Computed values

* tetragonal AgPS2 in #99: RPA@r2SCAN E_form -0.08 eV per atom
* trigonal CaCd3Se2Te2 in #156: WC E_form -0.66 eV per atom
* monoclinic SiGeS4 in #5: PBEsol+D3 (remark: doubtful: it includes the strain energy of another functional's geometry) E_form -0.59 eV per atom
* In5BAlN7 in R3m: PET-OMAD-S (machine-learned potential) E_form 0.22 eV per atom
* Ti4PdCu in P4/mmm: BLYP E_form -0.29 eV per atom
* triclinic AuBiS in #1: r2SCAN+D3(BJ)-ATM (remark: doubtful: the cell's symmetry or starting geometry may have kept it from a lower structure) E_form -0.03 eV per atom
* orthorhombic Ta3W2Mo in #65: r2SCAN E_form -0.13 eV per atom
* C16H4F6N2S2 in P-1: LDA (remark: doubtful: it includes the strain energy of another functional's geometry) E_form -0.38 eV per atom
* monoclinic Fe7Sn7F34 in #12: r2SCAN (remark: not the ground state) E_form -2.48 eV per atom
* Ir7Ge in Fm-3m: PBEsol E_form -0.01 eV per atom
* Mn2CuSnS4 in I-42m: vdW-DF-C09 (remark: doubtful: it includes the strain energy of another functional's geometry) E_form -0.54 eV per atom
* cubic GdSn in #221: PBEsol E_form -0.67 eV per atom
* orthorhombic RuRhAl in #63: r2SCAN+rVV10 (remark: doubtful: it includes the strain energy of another functional's geometry) E_form -0.25 eV per atom
* cubic Sc3S4 in #220: MACE-MPA-0 (machine-learned potential) E_form -1.79 eV per atom
* rhombohedral CdInSbSe in #160: WC E_form -0.28 eV per atom
* hexagonal Hf6HgBi2 in #189: r2SCAN+rVV10 E_form -0.16 eV per atom
* InMnOSe in P4/nmm: r2SCAN+rVV10 (remark: doubtful: it includes the strain energy of another functional's geometry) E_form -0.90 eV per atom
* tetragonal TiNiCu2 in #129: MS1 E_form -0.21 eV per atom
* rhombohedral H4GeNBr3 in #146: SevenNet-0+D3(BJ) (machine-learned potential) E_form -0.73 eV per atom
* BaMoV2O8 in P-3m1: PBEsol (remark: doubtful) E_form -2.43 eV per atom
* trigonal WPt2S4Se2 in #156: LDA (remark: doubtful: it includes the strain energy of another functional's geometry) E_form -0.44 eV per atom
* monoclinic NbPt2Se4Te2 in #8: r2SCAN+rVV10 (remark: doubtful: it includes the strain energy of another functional's geometry) E_form -0.51 eV per atom
* Hf3Ni4Si4 in Immm: SevenNet-l3i5 (machine-learned potential) E_form -0.86 eV per atom
* tetragonal MgCdZnHgS4 in #82: LDA (remark: doubtful: it includes the strain energy of another functional's geometry) E_form -0.86 eV per atom
* tetragonal Mg2OS in #122: r2SCAN E_form -2.20 eV per atom
* tetragonal Ba2IrHgN in #123: PBEsol E_form -0.61 eV per atom
* triclinic ZrTi2Pt2NiGe3 in #1, P1 order with 50% unlike pairs: HSE06 E_form -0.97 eV per atom
* rhombohedral AcCd2BiO6 in #146, R3 order with 50% unlike pairs: PBEsol E_form -1.66 eV per atom
* trigonal InAl5As4Sb2 in #156: HSE06 (remark: doubtful: it includes the strain energy of another functional's geometry) E_form -0.43 eV per atom
* tetragonal CuBiS2 in #122: BEEF-vdW E_form -0.25 eV per atom [lab value: CuBiS2 (Pnma): formation enthalpy -138.2 kJ/mol (298 K, EMF)]
* LaAu4Ga3 in P4/mmm: r2SCAN E_form -0.51 eV per atom
* rhombohedral AlGaO3 in #161: RPA@r2SCAN E_form -2.76 eV per atom